{"compound": "trigonal Ta5Mo4 intermetallic", "space_group": "P-3m1, No. 164", "system": "Nb_Ta center (site 3 of 3), 1-in-20 replacement", "method": "r2SCAN", "energy of substitution [eV]": 0.04}
{"compound": "trigonal cesium vanadium molybdenum oxide (CsVMo2O8)", "space_group": "P-3m1, No. 164", "system": "(10-10)-oriented surface, film thickness 14.7 Å", "method": "r2SCAN", "E_vac − E_VBM [eV]": 4.50}